Within PBEsol on HSE06 bands+SOC, ZnHfN2 (space group I-42d) is found to have a directionally averaged electron mobility at 300 K of 195.2 cm2/V·s, a μe in the basal plane at 300 K of 196.4 cm2/V·s, a c-axis component of the electron mobility tensor at 300 K of 192.9 cm2/V·s, a hole mobility at 300 K averaged over x, y and z of 23.58 cm2/V·s, a mobility of holes parallel to the basal plane at T = 300 K of 22.59 cm2/V·s and a 300 K hole mobility along the crystallographic c axis of 25.55 cm2/V·s.
Within r²SCAN, Pd2 Ti3 (space group I4/mmm) is found to have a volume per atom of 16.1 Å³/atom.
Within TM, Hf3 S1 Se5 (space group P3m1) is found to have a me* of 0.49 m_e.
Au2 Bi1 In1 Sb1 Sn1 (space group P-4m2) was studied in PET-MAD-S 1.6 (machine-learned potential), where its volume per atom equals 26.2 Å³/atom.
Mn1 O4 Pd1 (space group P-1) was studied in vdW-DF-cx, where its volume per atom equals 10.8 Å³/atom.
Within HSE06, Ge1 Pb1 Sn1 Te3 (space group Cc) is found to have a volume per atom of 32.2 Å³/atom.
Within vdW-DF3-opt1, SnGe5 (space group Imm2) (+1.5% biaxial strain in the (010) plane) is found to have a mean density of states in a window of roughly ±0.2 eV centred on EF of 0.057 states/eV per atom.
Within PET-OMat-S+D3(BJ) (machine-learned potential), Cd5 S4 Te1 (space group I-4) is found to have a C44 of 22.24 GPa, a Poisson's ratio from the Hill-averaged bulk and shear moduli of 0.371, a polycrystalline longitudinal sound velocity of 3.820 km/s, a S-wave velocity of the polycrystalline material of 1.729 km/s and a Debye temperature derived from elastic moduli of 193.8 K.
Si4 Ta1 Ti3 (space group Pm) was studied in LDA, where its mean density of states in a window of roughly ±0.2 eV centred on EF equals 0.502 states/eV per atom.
Within PET-OMat-S (machine-learned potential), MgZr3Pt2PdAl2 (space group Amm2) is found to have a min. optical phonon freq. at Γ (imag. as negative) of 94.60 cm⁻¹.
Within r²SCAN, O2 Si1 (space group P21/c) ((001)-plane biaxial strain: -1.6%) is found to have a static εr of 4.0. As measured, unstrained O2 Si1 (amorphous, fused quartz) has a static permittivity of 3.9 (at 1 MHz).
Within r²SCAN, Al4 Ge2 La1 Ni1 (space group R-3m) is found to have a lattice parameter a of 4.123 angstrom, a unit-cell parameter c of 31.77 angstrom, a density of 4.801 g/cm³ and a mean nearest-neighbor separation of 2.539 angstrom.
MgSc3Co2 (space group P4/mmm) was studied in WC, where its net magnetic moment μ equals 0.15 Bohr magnetons per atom.
Within r²SCAN, La1 O3 Sc1 (space group R3c) is found to have a density of 5.736 g/cm³, a mean nearest-neighbor separation of 2.141 angstrom, a lattice parameter a of 5.769 angstrom, a unit-cell parameter c of 13.97 angstrom and a mean bond length between the La site and its 6 nearest neighbours of 2.540 angstrom. In the lab, La1 O3 Sc1 (perovskite, Pnma) shows a density of 5.786 g/cm³ (from unit-cell volume).
Nb3 O6 W1 (space group R3) was studied in PBEsol (remark: doubtful: the cell is unstable against strain in DFT), where its C11 equals 260.9 GPa, its C12 equals 270.2 GPa, its C13 equals 207.6 GPa, its C33 equals 480.6 GPa and its C44 equals 82.74 GPa.
Au2 Mg1 Si2 Sr1 (space group P-3m1) was studied in PET-OMAD-S (machine-learned potential), where its VRH shear modulus G equals 39.95 GPa, its Hill-averaged Young's modulus equals 101.9 GPa, its C11 equals 172.3 GPa, its C12 equals 59.79 GPa, its C13 equals 45.12 GPa and its C33 equals 84.31 GPa.